We ran HSE06@PBE on the (100) surface plane of LaSi<sub>2</sub>NbO<sub>8</sub> (I-4m2, No. 119) (10.3 Å film) and found that its CBM depth below vacuum is 3.72 eV.

We ran PBE on a (100) thin film of LiBeAs (about 9 Å thick (on the ordered crystal's own axes), with Ag for the outermost Li) and found that its CBM depth below vacuum is 4.00 eV.